Simulation summary

Q: What does r2SCAN+rVV10 give for the reaction NH3(g) → NH2* + H* (dissociative adsorption; NH2 goes to the Ga atom and H to the N atom) at two bonded surface atoms (bare Ga and bare N) on adsorbate-free GaN(10-10) at an in-plane lattice strain of −1.5% (1.28 nm² cell)?
A: The TS distance between the N and Ga atoms that become bonded is 1.97 Å, the TS distance between the H and N atoms that become bonded is 1.39 Å, the TS bond length of the N–H bond that is cleaved is 1.28 Å and the lower bound on the imaginary vibrational wavenumber of the transition state is 1392 1/cm.